Simulation summary

GLLB-SC predicts that CdZn2S2Se [Imm2] (on the lattice of MgZn2S2Se) has a hole effective mass mh* harmonically averaged over directions of 0.421 m₀.

LDA gives Na2H2OSe [Pm] (at 8 GPa) (remark: doubtful) a hole effective mass mh* harmonically averaged over directions of 0.710 m₀.

r²SCAN predicts that La₂GeSiO₇ [Cm] (remark: doubtful) has a hole effective mass mh* harmonically averaged over directions of 1.641 m₀.

GGA-PBE predicts that CaCN₂ [R3̄m] has a hole effective mass mh* harmonically averaged over directions of 0.888 m₀.

GGA-PBE gives FeBi₂ScO₆ [R3] (under biaxial strain of +2% in the (0001) plane) (remark: doubtful) a hole effective mass mh* harmonically averaged over directions of 3.488 m₀.

GGA-PBEsol predicts that ScInO₃ [P3m1] (under biaxial strain of -2.4% in the (112̄0) plane) (remark: doubtful) has a hole effective mass mh* harmonically averaged over directions of 1.224 m₀.

LDA gives HgInGaTe4 [I-4] a hole effective mass mh* harmonically averaged over directions of 0.131 m₀.

revPBE+D3 gives KRbBrI [P4/mmm] (under biaxial strain of +3.6% in the (001) plane) a hole effective mass mh* harmonically averaged over directions of 1.654 m₀, an E_strained − E_unstrained of 9.057 meV atom⁻¹ and a mean in-plane stress (negative in compression) of 0.856 GPa.

WC predicts that ScGaO₃ [R3m] has a hole effective mass mh* harmonically averaged over directions of 0.652 m₀.

GGA-PBE predicts that ordered Mg₀.₂Zn₀.₈O [Cm] (under biaxial strain of +2% in the (100) plane) has a hole effective mass mh* harmonically averaged over directions of 0.561 m₀, an E_strained − E_unstrained of 5.433 meV atom⁻¹ and a mean in-plane stress (negative in compression) of 3.622 GPa.

rSCAN gives Al₃PAs₂ [Cmc2₁] (-1.5% [010] uniaxial strain) a hole effective mass mh* harmonically averaged over directions of 0.365 m₀, an E_strained − E_unstrained of 1.954 meV atom⁻¹ and a tension-positive uniaxial stress of -1.879 GPa.

WC gives ScH₂F [P4/mmm] a hole effective mass mh* harmonically averaged over directions of 0.643 m₀.